Simulation summary

## MgZnO2 [C2], In substituting for Zn (site 3 of 3), 1 in 9
LDA results
remark: doubtful: it includes the strain energy of another functional's geometry
substitution energy E_sub: 1.3 eV